First-principles data

Cr$_{3}$TiTe$_{8}$ [P$\bar{3}$m1, no. 164] was studied in r2SCAN+rVV10, where its total magnetic moment per atom equals 0.6 μ_B/atom.